## hexagonal Cu₄MgPb in P-6m2, no. 187, pressure: 10 GPa
SCAN results
average DOS within approximately ±0.2 eV of the Fermi level: 0.157 states/eV per atom

## trigonal TaNbN in P31m, no. 157
BLYP results
average DOS within approximately ±0.2 eV of the Fermi level: 0.374 states/eV per atom

## Rh2Cu3Al3 in P-6m2
GGA-PBE results
average DOS within approximately ±0.2 eV of the Fermi level: 0.436 states/eV per atom

## tetragonal TiNbCo₆ in P4/mmm, no. 123
r²SCAN+rVV10 results
average DOS within approximately ±0.2 eV of the Fermi level: 0.798 states/eV per atom

## tetragonal CoNiTaSi in P4mm, no. 99
LAK results
average DOS within approximately ±0.2 eV of the Fermi level: 0.521 states/eV per atom
Fermi velocity averaged over the Fermi surface: 2.650 10⁵ m/s

## orthorhombic ZrW₂TiSi₄ in Pmm2, no. 25
GGA-PBE results
average DOS within approximately ±0.2 eV of the Fermi level: 0.411 states/eV per atom

## cubic CaTiFe₄ in F-43m, no. 216
GGA-PBEsol results
remark: doubtful
average DOS within approximately ±0.2 eV of the Fermi level: 0.725 states/eV per atom
spin polarization near the Fermi level: 19.72 %
highest spin magnetic moment among all atomic sites: 1.707 μB

## hexagonal Rh₆PtNi in P-6m2, no. 187
GGA-PBEsol results
average DOS within approximately ±0.2 eV of the Fermi level: 1.706 states/eV per atom
spin polarization near the Fermi level: -1.44 %
highest spin magnetic moment among all atomic sites: 0.835 μB